Calculations on NaBaRhH6 (F-43m) with DFT-r2SCAN yield an ε_∞ of 3.55, a lowest optical phonon frequency at Γ of 106 cm^-1 and a highest Γ-point phonon frequency including LO–TO splitting of 1900 cm^-1. Calculations on La2O2(SO4) (C2/c) with DFT-r2SCAN yield an ε_∞ of 3.59. With DFT-r2SCAN, we obtain for aluminum tantalate (P2/c) an ε_∞ of 4.25, a lowest optical phonon frequency at Γ of 122 cm^-1 and a highest Γ-point phonon frequency including LO–TO splitting of 867 cm^-1. With HSE06+D3, we obtain for molybdenum ditelluride (R3m) an ε_∞ of 16.57, a lowest optical phonon frequency at Γ of 131 cm^-1 and a highest Γ-point phonon frequency including LO–TO splitting of 314 cm^-1. Measurements on MoTe2 (2H, P63/mmc) find an electronic permittivity of 8.4 (along c, from reflectance at 1.6 um, at liquid-nitrogen temperature). With DFT-r2SCAN, we obtain for Ca5In2Sb6 (Pbam) an ε_∞ of 12.72, a lowest optical phonon frequency at Γ of 32 cm^-1 and a highest Γ-point phonon frequency including LO–TO splitting of 216 cm^-1. With DFT-r2SCAN, we obtain for Hf2GeN2I4 (Amm2) an ε_∞ of 6.35. Calculations on Ar2BiScF6 (Fm-3m) with DFT-r2SCAN yield an ε_∞ of 2.63, a lowest optical phonon frequency at Γ of 91 cm^-1 and a highest Γ-point phonon frequency including LO–TO splitting of 557 cm^-1. Calculations on Sr2YVO6 (P21/c) with DFT-r2SCAN yield an ε_∞ of 5.20, a lowest optical phonon frequency at Γ of 67 cm^-1, a highest Γ-point phonon frequency including LO–TO splitting of 780 cm^-1 and an average frequency ω_avg of the polar lattice vibrations of 130 cm^-1. Calculations on lithium boron nitride (C2/m) with DFT (LDA) yield an ε_∞ of 3.98, a lowest optical phonon frequency at Γ of 74 cm^-1, a highest Γ-point phonon frequency including LO–TO splitting of 1841 cm^-1 and a total hyperbolic bandwidth of 547 cm^-1. With DFT-r2SCAN, we obtain for LiBF4 (Cc) an ε_∞ of 1.60. With DFT-r2SCAN, we obtain for BaLu2S4 (P2/m) an ε_∞ of 4.91, a minimum optical vibrational frequency of 54 cm^-1 and a phonon ω_max of 320 cm^-1. Calculations on ZrO2 (Pca21) with DFT-r2SCAN yield an ε_∞ of 5.04, a lowest optical phonon frequency at Γ of 121 cm^-1, a highest Γ-point phonon frequency including LO–TO splitting of 792 cm^-1 and an average frequency ω_avg of the polar lattice vibrations of 219 cm^-1. As measured, ZrO2 (phase not stated) has an electronic permittivity of 4.8 (from refractive index squared).